We ran harmonic transition-state theory on optB88-vdW//rev-vdW-DF2 on the SiF₂N(CH₃)₂_ads → N(CH₃)₂_ads + SiF₂_ads step on the Ru/Si-terminated surface of CsCl-type RuSi(110) (remark: the same calculation in rev-vdW-DF2 missed its lab check on barriers) and found that its log10 k_fwd (s⁻¹) at 200 °C is 3.7, its log10 k_fwd (s⁻¹) at 300 °C is 5.5, its log10 k_fwd (s⁻¹) at 400 °C is 6.7 and its log10 of the site-normalized backward rate constant in s⁻¹ at unit coverages, 300 °C is 11.9.
We ran rev-vdW-DF2 on a bilayer of α-In2Se3 (fourfold side up) on α-In2Se3 (fourfold side down) midway between AbBcA BaCcB and AbBcA CbAaC stacking (sites lettered from the bottom, anions in capitals, in an applied vertical field D/ε0, positive upward, atoms held fixed) (remark: not checked against measurements) and found that its energy relative to AbBcA BaCcB stacking at 2 V/nm is 24.27 meV per unit cell.
We ran LAK on r²SCAN geometries on a Ga atom (bonded to 4 O; 3.65 Å from the defect) at an O vacancy (charge +2; the missing O was bonded to 1 Ga and 3 Zn; nearest metals Zn at 2.2 Å, Ga at 2.5 Å, Zn at 2.6 Å, Zn at 2.7 Å and Zn at 3.4 Å) in amorphous In-Ga-Zn oxide (In:Ga:Zn = 1:3:6) (remark: such values missed their lab check; a learned potential made the glass) and found that its ⁷¹Ga quadrupole coupling constant (C_Q) is -17.7 MHz.
We ran ωB97M(2)//PBE0-D3(BJ) on the gas-phase reaction SiMe2Cl2 + NH3 → SiMe2Cl(NH2) + HCl (remark: not checked against measurements; the barrier from the reactants' complex may be much higher) and found that its H_TS − ΣH(separated reactants) at 298 K, one step is 44.7 kJ/mol.
We ran B3LYP-D4/C-PCM on Si–Ge oxidation by H₂O₂(aq) in SiGe modeled as the SiH(OH)₂-GeH₃ cluster (3 further explicit waters, etchant at 1 mol/L, multistep oxidation) (remark: this method missed its lab check; ωB97M-V's barriers for Ge and SiGe are far above those from measured etch rates) and found that its Gibbs free energy rise ΔG (25 °C, between the two barrier-defining points of ωB97M-V) is 75.8 kJ/mol.
When the reaction BuPO3H2 → PC4H10O3* + H* (BuPO3H2 = butylphosphonic acid) on amorphous HfO₂ surface with an OH density of 6.7 nm⁻² (1.19 nm² cell) is calculated with r²SCAN+rVV10 (remark: not checked against measurements; one patch of a glass that a learned potential made), the ΔE_rxn (separated reactants → adsorbed products) is -2.49 eV.
When the Ge-vacancy pair (Ge(Ga)–V(Ga)) in monoclinic Ga₂O₃ (charge 0, spin 1, on the Ga site with 4 O at a mean 1.84 Å and the Ga site with 4 O at a mean 1.84 Å, about C2h symmetry, nucleus: Ga with 6 O at 1.92 to 2.08 Å, 1.98 Å from the atom with the most spin, mean of 4 alike) is calculated with hybrid DFT (HSE06), the C_Q(⁶⁹Ga) is 11.5 MHz, the η_Q is 0.19, the Voronoi atomic spin population ρ is -0.006 electrons, the s contribution to the site's PAW-sphere spin magnetisation is -0.005 electrons, the spin-up minus spin-down p occupation in the atom's PAW sphere is -0.007 electrons and the N_d↑ − N_d↓ in the atom's PAW sphere is 0.002 electrons.
We ran r²SCAN+rVV10//rev-vdW-DF2 on BH₂N(C(CH₃)(NCH₃))(CH₃)(ads) on Ru(10-15) (remark: the same calculation in rev-vdW-DF2 missed its lab check on binding energies) and found that its harmonic Gibbs free energy of adsorption at 10 Pa and 200 °C is -2.61 eV, its harmonic Gibbs free energy of adsorption at 10 Pa and 300 °C is -2.28 eV and its harmonic Gibbs free energy of adsorption at 10 Pa and 400 °C is -1.95 eV.
When a Br atom (bonded to B, and to Cu of the surface; one of 3 alike) of intact adsorbed BBr3 on pristine Cu(111) (coverage 1.14 per nm²) is calculated with r²SCAN ΔSCF on r²SCAN+rVV10 geometries (remark: not checked against measurements; at best metastable, as a reacted form is lower), the Br 3d5/2 core-level shift (CLS) from Br bound to B in gas-phase BBr₃ after conversion to the vacuum scale by adding the adsorbate-free surface's work function is -2.52 eV, the initial-state part of BE(Br 3d5/2) + Φ(adsorbate-free surface) − BE(3d5/2 of B-bonded Br in BBr₃ gas) is 0.31 eV and the final-state contribution to the Br 3d5/2 core-level shift relative to Br bonded to B in gas-phase BBr₃, with the work function of the adsorbate-free surface added is -2.83 eV.
We ran DFT (r2SCAN) on a-In-Zn-O (In:Zn = 1:5) containing an O_i defect (at a site where it rests at charge 0 as a peroxide ion, with O bonded to Zn at 1.96 Å, Zn at 2.01 Å, Zn at 2.17 Å, and O bonded to Zn at 2.05 Å, In at 2.20 Å, Fermi level at the conduction band minimum, against ½O2) (remark: a learned potential made the glass; not checked against measurements, and a related check on crystals missed; a single hole may be bound too weakly; one site in one model; a lower form of another sort isn't counted) and found that its ΔE_f (charge -1) is 0.60 eV.
When the Ti(NH)Br* fragmentation step giving TiBr* + NH* on a TiN(100) slab with an N/Ti mixed termination is calculated with rev-vdW-DF2 (remark: the saddle has no imaginary mode on a rigid slab), the Ti-N bond length in the transition state (breaking bond) is 4.29 Å, the q_ads(TS), net Bader charge is -0.55 e and the E_ZPE(TS) − E_ZPE(IS) is -0.01 eV.
We ran HSE06 on r²SCAN geometries on an In atom (bonded to 6 O; 2.31 Å from the defect) at an O vacancy (charge +2; the missing O was bonded to 1 In, 1 Ga and 2 Zn; nearest metals Zn at 2.1 Å, Zn at 2.2 Å, Ga at 2.2 Å, In at 2.3 Å and Ga at 2.9 Å) in amorphous InGaZnO₄ cooled from the melt at 3 K/ps (remark: such values missed their lab check, which had only other elements; a learned potential made the glass) and found that its quadrupole coupling constant C_Q of ¹¹⁵In is -167 MHz.
We ran r²SCAN+rVV10 on the reaction MoO2Cl2 → MoO2Cl* + Cl* (opening one of the surface's Si-Si bonds) on H-capped silicon (100)-(2×1) surface, one H on each atom of the dimers (1.18 nm² cell) (remark: not checked against measurements; other bonds change too) and found that its ΔE_rxn (separated reactants → adsorbed products) is 0.00 eV.
When CH adsorbed on Mo(321) is calculated with r²SCAN+rVV10//rev-vdW-DF2 (remark: the same calculation in rev-vdW-DF2 missed its lab check), the formation energy referenced to gas-phase CH₄ and H₂ is 0.45 eV.
We ran DFT (r2SCAN) on [0001](10-10) slip in CdSe [No. 186] (between atomic planes 2.51 Å apart) and found that its magnitude of the slip displacement vector is 7.078 Å.
When the gas-phase reaction IrF6 → IrF5 + F is calculated with a collision-limit estimate on PBE0-D3(BJ) with Lindemann falloff (remark: not checked against measurements), the log10 of an upper bound on the rate constant in s⁻¹ at 300 °C, in 100 Pa of N₂ is -9.2.
When the (5 5 3) surface plane of NiSi₂ (fluorite structure, unreconstructed, terrace ending in a whole Si-Ni-Si layer, vicinal to (111), third lowest-energy edge termination in PBEsol at midway chemical potentials, whose least coordinated atom is Si with 4 neighbours, with 1 more Si atom per period than the crystal and its terraces would have) is calculated with r²SCAN+rVV10 on rescaled PBEsol geometries (remark: not checked against measurements), the E_vac − E_F is 4.93 eV.
We ran r²SCAN-D4//ωB97X-D3(BJ) on dissociative electron capture by gaseous MgI(OH) to give Mg(OH)⁻ and atomic iodine (remark: not checked against measurements) and found that its E_th (thermochemical, 0 K) is 2.40 eV.
We ran hybrid DFT (HSE06) on interstitial O in amorphous In-Ga-Zn oxide (In:Ga:Zn = 2:1:1) (at a site where it rests at charge 0 as a peroxide ion, with O bonded to In at 2.12 Å, In at 2.22 Å, and O bonded to Zn at 2.01 Å, In at 2.16 Å) (remark: a learned potential made the glass; not checked against measurements, and a related check on crystals missed; a single hole may be bound too weakly; one site in one model) and found that its effective two-electron correlation energy (U_eff) is -1.19 eV.
We ran optB88-vdW//r²SCAN+rVV10 on HfI4 adsorbed on Cu₂O(100) with a bridging OH density of 5.6 nm⁻², as a model of the native oxide on Cu (1.43 nm² cell) (remark: not checked against measurements; includes a rearrangement of the surface) and found that its molecular adsorption energy, E(surface + molecule) − E(surface) − E(molecule) is -1.76 eV.
When 1,5-cyclooctadiene adsorbed on hydroxylated α-Al2O3(0001), with 15.3 bridging OH per nm² (coverage 0.73 per nm², intact) is calculated with r²SCAN+rVV10, the E_def,surf is 0.00 eV, the adsorbate distortion energy is 0.01 eV, the interaction energy of the strained adsorbate and surface in the distortion/interaction analysis is -0.77 eV and the nonlocal dispersion component of E_ads is -0.42 eV.
When XeF₂ on amorphous SiO₂ with 4.1 OH/nm² (coverage 0.69 per nm², intact) is calculated with r²SCAN+rVV10 (remark: this method missed its lab check; one small patch, and a learned potential made the glass; the surface is metastable, as it has a lower form; at best metastable, as a reacted form is lower in r2SCAN+rVV10), the adsorption energy, negative when adsorption is favourable is -0.69 eV.
When SiGe:B (F-43m, N_B = 7.3×10²⁰ cm⁻³, 3.12% of Si sites) (ordered alloy, periodic array of neutral dopants, at the undoped r2SCAN lattice, no spin-orbit coupling) is calculated with DFT (r2SCAN) (remark: not checked against measurements), the cell volume times rms matrix element of the dopant potential between valence states separated by 0.57 Å⁻¹ and lying 0.34 eV from the band edge is 29 eV Å³.
When the reaction GeH4(g) → GeH3* + H* (dissociative adsorption; GeH3 goes to the Ge atom and H to the Si atom) at the two atoms of one dimer (bare Si and bare Ge) on bare silicon (001) wafer surface, 2×1 reconstructed (2.36 nm² cell) is calculated with RPBE//r²SCAN+rVV10 (remark: not checked against measurements), the E_ads before reaction (negative = bound) is 0.06 eV and the reaction energy from separated reactants to product is -1.43 eV.
When the Σ13 (320) twin boundary in B20 CoSi is calculated with DFT (r2SCAN) (remark: r2SCAN probably overstates its magnetism), the largest interstitial site radius, taken to the nearest atomic centre rather than the atom's surface is 2.06 Å.
We ran PBE0-D3(BJ)//ωB97X-D3(BJ) on the gas-phase dissociation InOF → InF + O (remark: not checked against measurements) and found that its BDE(0 K) is 1.89 eV.
We ran DFT-PBEsol on a-HfSi (melt-quenched) (remark: a learned potential made the glass) and found that its N(E_F) is 0.50 states/(eV atom) and its energy above the Pnma crystal is 0.338 eV/atom.
When the decomposition SiH₃I* → SiH₃* + I* over MnP-structured RhSi (011), Si termination, axes b < a < c is calculated with rev-vdW-DF2 (remark: this method missed its lab check; a pose with a barely broken bond is lower; no saddle was found on the path), the E_a along the proposed path (from the adsorbed reactant) is 0.28 eV.
When the gas-phase reaction P(CF₃)₂⁻ → P(CF₃) + CF₃⁻ is calculated with ωB97M-V//ωB97X-D3(BJ) (remark: not checked against measurements), the D(0 K) is 3.88 eV.
We ran r²SCAN-D4//ωB97X-D3(BJ) on the gas-phase dissociation HfCpMe → HfCp + CH3 (remark: not checked against measurements) and found that its BDE(0 K) is 3.00 eV.
When the gas-phase dissociation BCl(NEtMe)⁺ → B(NEtMe) + Cl⁺ is calculated with ωB97M-V//ωB97X-D3(BJ) (remark: not checked against measurements), the D(0 K) is 10.52 eV.
When the reaction SiBrCl2* → SiBrCl* + Cl* on Si/Ti-terminated C54-TiSi2(131) (axes a < b < c) is calculated with rev-vdW-DF2 (remark: not checked against measurements), the ΔE of reaction with adsorbates at infinite separation is -1.16 eV.